Calculated properties

PBEsol on HSE06 geometries predicts that a Zr–Ta defect pair (Zr_Hf–Ta_Hf) in orthorhombic HfO2 in #29 (charge 0, spin 1/2, about C1 symmetry, nucleus: O with 3 Hf at 2.03 to 2.14 Å, 3.47 Å from the atom with the most spin) (remark: the electron may be partly the host's own) has an isotropic ¹⁷O hyperfine constant A_iso of -7.82 MHz, an anisotropic ¹⁷O hyperfine coupling constant b (A∥ = a + 2b) of -0.95 MHz, a ¹⁷O quadrupolar coupling constant C_Q of 1.57 MHz and an atomic spin population (Voronoi partitioning) of 0.013 electrons.